First-principles data

We ran rSCAN on FrRbK2Cl4 [P2/m] and found that its formation energy is -2.14 eV/atom.
When ordered Si0.125Ge0.875 [#8] is calculated with DFT-r2SCAN, the formation energy is 0.02 eV/atom.